- Ti4GeB4N in R-3m: phonons alone in r2SCAN, at 300 K electronic mean free path ℓ at room temperature calculated with r²SCAN 11.3 nm
- ZnW₂V₂Ti₂ in I4/mmm, no. 139: phonons alone in r2SCAN, at 300 K electronic mean free path ℓ at room temperature calculated with r²SCAN 2.3 nm
- Ti₂ScN₃ in Immm, no. 71: phonons alone in r2SCAN, at 300 K electronic mean free path ℓ at room temperature calculated with r²SCAN 5.0 nm
- SnGaSr in P3m1, no. 156: phonons alone in r2SCAN, at 300 K electronic mean free path ℓ at room temperature calculated with r²SCAN 3.4 nm